Calculated properties

crystal & space group & case & functional & remark & result \\
\hline
bilayer of GaSe-type Ga2SSe (S-Ga-Ga-Se from the bottom) on SnS2 in AbC BccB stacking & - & site order bottom to top, uppercase = anion, coherently strained layers & rev-vdW-DF2 & not checked against measurements & computed E$_g$ 0.82 eV \\
N-substituted 2H-MoS$_2$ (P63/mmc, 2.08% of S replaced, N_N = 7.7×10²⁰ cm⁻³) & - & bulk layered structure, periodically repeated neutral impurities, r2SCAN+rVV10 lattice of the pure host, spin-orbit coupling not included & TASK on r2SCAN+rVV10 geometries & not checked against measurements & Fermi level position below the valence band maximum of the undoped host at the same hole concentration with a jellium background 0.399 eV \\
substitutional O on the N site at the Σ5 (210)/[001] STGB of rock-salt TiN & - & N-site substitution at the loosest site, GB area per solute 0.80 nm² & r²SCAN & not checked against measurements & impurity segregation energy with respect to a substitutional lattice site in bulk TiN (negative if bound) -0.02 eV \\
the reactant complex of the gas-phase protolysis BBr3 + CH3SH → BBr2SCH3 + HBr & - & singlet & r2SCAN-D4//ωB97X-D3(BJ) & not checked against measurements & enthalpy relative to the separated reactants at 298 K -48.5 kJ mol⁻¹ \\
(110) face of bare tantalum & - & ordered monolayer of the thiol C12H10S (R-SH → RS* + ½ H2, R = biphenyl-4-yl), grafting density 3.72 molecules/nm², 2 per simulation cell & BEEF-vdW on rev-vdW-DF2 geometries & this kind of calculation missed its lab check; such changes were mostly too negative; a packing with broken molecules is lower, so the layer may not last & work function difference (coated minus uncoated) -1.61 eV \\
amorphous indium gallium oxide with an atomic In:Ga ratio of 1:5 & - & O atom (bonded to 4 Ga; 3.03 Å from the defect) at an O vacancy (charge 0; the missing O was bonded to 3 Ga; nearest metals Ga at 1.4 Å, Ga at 1.7 Å, Ga at 2.8 Å, Ga at 3.1 Å and Ga at 3.3 Å) & r²SCAN & such values missed their lab check; a learned potential made the glass; includes a lasting rearrangement of the glass; the sign means little, as η is near 1 & ¹⁷O quadrupolar coupling constant C_Q 2.70 MHz; electric field gradient asymmetry parameter 0.93 \\
amorphous gallium zinc oxide with an atomic Ga:Zn ratio of 1:1 & - & H on metal at an O vacancy holding one H (charge -1; with two electrons trapped on metals) & LAK on r2SCAN geometries & such values missed their lab check, which had only other elements; a learned potential made the glass; some sites may ionize in a larger cell; some sites aren't minima in HSE06; some sites include a lasting rearrangement of the glass & mean ²H abs(C_Q), 11 sites bonded to 1 Ga and 1 Zn 0.069 MHz; mean magnitude of the nuclear quadrupole coupling constant C_Q of ²H over the 8 sites bonded to 2 Zn 0.072 MHz \\
Pt(111)/a-Al$_2$O$_3$/Pt(111) & - & O atom (bonded to 2 Al at 1.66 to 1.70 Å with an angle of 145°; 4.0 Å into the amorphous Al2O3 from the electrode's outer plane) in a stack & PBEsol ΔSCF on r2SCAN geometries & atoms' shifts narrowly missed their lab check; one small model of the interface; the oxide's binding energies are probably too high & Fermi-level-referenced O 1s binding energy (calibrated with one measured line) 529.75 eV \\
zircon-type HfO$_4$Si & - & Co-on-Hf substitution, charge +1, spin 3, about C1 symmetry, nucleus: O with 1 Si at 1.72 Å and 1 Hf at 2.41 Å, 2.34 Å from the atom with the most spin & PBEsol on HSE06 geometries & a lower, rearranged state exists; the ground state is unsure & isotropic ¹⁷O HFCC -13.0 MHz; axial component of the ¹⁷O hyperfine tensor, (A∥ − A$_{iso}$)/2 -9.54 MHz; oxygen-17 quadrupole coupling constant (QCC) -4.20 MHz; Voronoi atomic spin population ρ 0.548 electrons \\
amorphous In-Ga-Zn oxide (In:Ga:Zn = 1:3:6) & - & O atom (bonded to 1 Ga and 2 Zn; 2.85 Å from the defect) at interstitial H (charge +1; as a hydroxyl; nearest metals Zn at 2.5 Å, Zn at 2.5 Å, Zn at 2.6 Å, Ga at 3.1 Å and In at 3.6 Å) & LAK on r2SCAN geometries & such values missed their lab check; a learned potential made the glass; includes a lasting rearrangement of the glass & ¹⁷O quadrupolar coupling constant C_Q 4.78 MHz \\
monoclinic HfO$_2$ & P2$_1$/c & C-on-O substitution complexed with a Sc-on-Hf substitution, ground-state configuration in each charge state & HSE06 & its two charges lie on unlike sites or axes; not checked against measurements & (2+/3+) charge transition level above the VBM 2.76 eV; rate of change with pressure of E$_T$ − E$_V$ for the (+3/+2) level -40 meV/GPa; pressure dependence of the (+3/+2) level depth below E$_C$, d(E$_C$ − E$_T$)/dP 41 meV/GPa \\
HCHO* → HCO* + H* on Ru(0001) precovered with 2.0 CH$_2$CHCHCH$_2$/nm² & - & 1.02 nm² surface supercell & harmonic transition-state theory on rev-vdW-DF2 & this method missed its lab check on clean surfaces' barriers; an adsorbed state may be short-lived & log₁₀(k_−1/s⁻¹), reverse step, per site with θ = 1 for each reacting adsorbate, T = 300 °C 8.3 \\
amorphous phase of In-Ga-Zn-O with 10:1:1 cation stoichiometry & - & O atom (neighbours In at 2.05 Å (which has 3 O), In at 2.08 Å (5 O), In at 2.12 Å (5 O); 2.66 Å from the defect) at an O vacancy holding one H (charge 0; as H on metal; the missing O was bonded to 3 In and 1 Ga; nearest metals Ga at 1.8 Å, In at 2.3 Å, In at 2.5 Å, In at 2.8 Å and In at 3.5 Å) & r²SCAN & a learned potential made the glass; it may ionize in a larger cell; this form is never the stable one in HSE06 & spin-up minus spin-down s-electron count in the atomic PAW sphere 0.007 electrons; atomic p spin population (PAW sphere) 0.071 electrons \\
amorphous phase of In-Ga-Zn-O with 1:1:2 cation stoichiometry & - & Zn atom (bonded to 5 O; to 4 O without the defect; 3.82 Å from the defect) at an O vacancy (charge +2; the missing O was bonded to 1 In and 2 Zn; nearest metals Zn at 2.0 Å, Zn at 2.4 Å, In at 2.7 Å, Ga at 3.1 Å and Ga at 3.5 Å) & LAK on r2SCAN geometries & such values missed their lab check; a learned potential made the glass & ⁶⁷Zn C_Q 25.0 MHz \\
transition state of the gas-phase ligand metathesis of ScCl$_3$ with SiF$_4$ yielding ScCl$_2$F and SiClF$_3$ & - & reaction path with spin multiplicity 1 & ωB97X-D3(BJ) & - & r_Sc–Cl (breaking bond) 2.43 Å; breaking-bond Sc-Cl MBO 0.62; r_Si–F (breaking bond) 1.76 Å; breaking-bond Si-F MBO 0.70; Sc···F separation in the nascent bond 2.04 Å; Mayer's bond order for the nascent scandium-fluorine bond 0.35 \\
amorphous Al$_2$O$_3$ with 2.7 HBr nm⁻² adsorbed on the clean surface & - & surface unit cell of 1.11 nm² & r2SCAN+rVV10 & a rebuilt layer, which a real surface needn't reach; one patch of a glass that a learned potential made & initial mean Bader charge of surface O later bonded to 1 added H -1.68 e; post-modification mean Bader charge of surface O bound to 1 added H -1.53 e; initial mean bond distance to back-bonded Al neighbors, intact bonds, for surface O that takes up 1 added H 1.703 Å; mean O–Al back-bond length after modification, intact back bonds of surface O bonded to 1 added H 1.824 Å \\
elementary step ScCl$_3$* → ScCl$_2$* + Cl* on Al$_3$Sc(111) (Al/Sc termination, C$_2$H$_5$ precoverage 5.2 nm⁻²) & - & 1.16 nm² surface supercell & r2SCAN+rVV10//rev-vdW-DF2 & the same calculation in rev-vdW-DF2 missed its lab check on clean surfaces' barriers; the saddle has no imaginary mode on a rigid slab; the layer rearranges into a higher form than its reference, and a lower one may exist; getting through the layer probably has a higher barrier & activation barrier relative to the adsorbed reactant 0.55 eV; apparent activation energy relative to the gas-phase reactant -0.80 eV \\
the product complex of the gas-phase protolysis InCl3 + HBr → InBrCl2 + HCl & - & singlet & PBE0-D3(BJ)//ωB97X-D3(BJ) & not checked against measurements & enthalpy relative to the separated reactants at 298 K -49.7 kJ mol⁻¹ \\
amorphous SiO$_2$ film on a monolayer of MoS$_2$ & - & Mo atom (bonded to 5 S at 2.36 to 2.37 Å; 2.4 Å from the defect's centre; 2.9 Å into the monolayer MoS2 from the other interface) at an S vacancy (charge +1; spin moment 1 μB; 1.5 Å into the monolayer MoS2 from the interface) in a stack & PBEsol ΔSCF on HSE06+D3(BJ) geometries & atoms' shifts narrowly missed their lab check; one small model of the interface; the mean of any spin-split line; includes a wider rearrangement of the stack; atoms move off their sites; includes a move of the unpaired electrons, which photoemission may not show & defect-induced shift in the Mo 3d binding energy of the same atom 0.18 eV \\
ordered Hf$_{0.5}$Zr$_{0.5}$O$_2$ & Pc & F-on-O substitution complexed with a Sr-on-Hf substitution, alloy with ordered site occupancies, energetically preferred defect structure taken separately for each charge & HSE06 & not checked against measurements & (3−/1−) charge transition level above the VBM 5.46 eV; rate of change with pressure of E$_T$ − E$_V$ for the (-1/-3) level 9 meV/GPa; pressure dependence of the (-1/-3) level depth below E$_C$, d(E$_C$ − E$_T$)/dP 1 meV/GPa \\
Mo & Im$\bar{3}$m & pair of hydrogen interstitials, 108-atom host supercell & PBEsol on rescaled r2SCAN geometries & not checked against measurements & binding energy E$_b$ in the most energetically favorable arrangement identified (positive values indicate attraction) 0.034 eV \\
third transition structure of acid hydrolysis by H$_3$O⁺ of the Si-O bond of SiF$_3$-OSiH$_3$ (SiO$_2$ cluster model) in water & - & 2 further explicit waters, etchant at 1 mol/L, associative path; at this point: Si-O breaks & ωB97M-V/SMD//B3LYP-D4 & - & Wiberg bond index (WBI) for the Si-O bond to the departing group 0.23; net atomic charge of the silicon centre from intrinsic atomic orbitals 2.08 e; intrinsic atomic orbital (IAO) charge of the departing oxygen -0.84 e \\
(0001) surface of β-Si$_3$N$_4$ with 6.0 NH$_2$ nm⁻² and 6.0 NH nm⁻² & - & etch step (*N)2SiF2 + H(g) → (*N)SiF2• + *NH (H• breaking the Si-N back bond, from the N side; once the site has reacted with 1 HF; the site also has a dative bond to *NH2), surface unit cell of 1.50 nm² & r2SCAN+rVV10 & this method missed its lab check on barriers; semilocal DFT tends to lower or remove radicals' barriers & reaction barrier with respect to the adsorbed reactant 0.57 eV; overall activation energy, taken as the largest climb from any state to a later one 0.57 eV \\
hexagonal La2O3 & P-3m1 & Mg on La's site & DD-RSH-CAM & a further charge may be stable; this method missed its lab check & highest stable charge q 2 e; lowest stable net charge -1 e \\
amorphous La2Si2O7 & - & one Ar atom, at one cell's bottleneck, in a ring of 2 La, 4 Si and 6 O atoms, centred 1.58 Å from the nearest atom of the undisturbed glass, closest contact Ar to Si 2.64 Å & rev-vdW-DF2 on r2SCAN+rVV10 geometries & not checked against measurements; a learned potential made the glass; bonds of the glass change; one of the path's saddles is unconfirmed, so the barrier may be too low & activation energy for permeation, from the gas phase to the top of the easiest path through the glass 3.26 eV; energy barrier for diffusion along the easiest path through the glass (highest point minus lowest-energy site) 3.01 eV \\
rock salt MgO & - & Ti-on-Mg substitution, q = +1, S = 1/2, no scattering by free electrons or holes & PBEsol (partly with r2SCAN force constants) + T-matrix and Boltzmann transport & the same calculation in r2SCAN missed its lab check on dopants that give free carriers; the defect's scattering is probably a little low; leaves out scattering by the defect's spin or reorientation; sensitive to a small gap between the defect's levels & defect concentration for a 10% reduction in lattice thermal conductivity at 300 K 8.1e+19 per cm³ \\
a-SiO$_2$ surface, OH coverage 4.1 nm⁻² & - & etch step (*O)2Si(OH)2 + HF(g) + HF(g) → (*O)SiF(OH)2 + *OH + HF(g) (HF breaking the Si-O back bond, with a second HF as the proton's relay), site with one Si atom initially bonded to four O atoms (1.60, 1.63, 1.64, 1.64 Å), 1.45 nm² surface cell & transition-state theory on ωB97M-V//r2SCAN+rVV10 & r2SCAN+rVV10 missed its lab check on barriers; a higher saddle may lie on the way; one patch of a glass that a learned potential made; one site of one small amorphous model; the surface is metastable, as it has a lower form & common logarithm of the elementary-step rate constant in s⁻¹ at 25 °C, referenced to the adsorbed state -12.6; common logarithm of the elementary-step rate constant in s⁻¹ at 250 °C, referenced to the adsorbed state -2.3; common logarithm of the elementary-step rate constant in s⁻¹ at 600 °C, referenced to the adsorbed state 3.1 \\
amorphous phase of In-Ga-Zn-O with 2:1:3 cation stoichiometry & - & O atom (neighbours Zn at 2.02 Å (which has 4 O), Zn at 2.04 Å (4 O), In at 2.12 Å (5 O), Zn at 2.21 Å (5 O); 2.69 Å from the defect) at an O vacancy (charge +2; the missing O was bonded to 2 In and 1 Zn; nearest metals Zn at 2.1 Å, In at 2.2 Å, In at 2.3 Å, In at 3.3 Å and Zn at 3.5 Å), 1 eV smearing, energy calibration from the experimental ZnO peak position & LAK with a full core hole on r2SCAN geometries & not checked against measurements; a learned potential made the glass & peak absorption cross section at the oxygen K edge (1st peak out of 2) 1.05 Mb; O K-edge XAS peak cross-section (peak 2 of 2) 0.57 Mb \\
AlCV$_2$ & P6$_3$/mmc & interstitial Mo (Mo$_{i}$) diffusion & r²SCAN & - & local magnetic moment on Mo in the transition state 0 Bohr magnetons; relaxation volume at the saddle point 20.1 Å^3; nearest molybdenum-aluminum distance at the transition state 2.35 Å; nearest molybdenum-vanadium distance at the transition state 2.44 Å \\
protonolysis reaction SiH(CH$_3$)$_3$(g) + HBr(g) → SiBr(CH$_3$)$_3$(g) + H$_2$(g) & - & - & ωB97X-D3(BJ) & - & ΔS‡(298 K, 1 bar) relative to separated reactants on the singlet surface -139.5 J/(mol K); ΔZPE‡ (singlet, relative to separated reactants) 5.4 kJ mol⁻¹ \\
(2×1) dimer reconstruction of silicon (100) bearing one chemisorbed hydrogen atom on each dimer atom & - & reaction Si-H* + In(acac)3 → Si-In(acac)2* + Hacac (ligand exchange on a hydrogen-ended surface), 1.18 nm² surface cell & r2SCAN+rVV10 & - & post-reaction bond distance R(In-Si) of the newly formed bond 2.55 Å \\
wurtzite ZnO & P63mc & Na on Zn's site next to S on O's site, in its lowest form at each charge & HSE06 & not checked against measurements & relaxation volume in charge state +1 with the Fermi level at the valence band maximum 18.9 Å^3; relaxation volume in charge state +1 with the Fermi level at the conduction band minimum 21.5 Å^3; dΔE_f/dε for (001) in-plane biaxial strain (positive in tension), q = +1, ε$_F$ = 0 at the VBM -144 meV/%; minimum ∂E$_{form}$/∂ε over orientations, uniaxial tension along [100] with lateral relaxation, charge state +1, Fermi level at E$_v$ -88 meV/%; upper limit over orientations of the formation energy vs. tensile strain slope, uniaxial stress along [100], charge +1, Fermi energy at the valence band edge 28 meV/% \\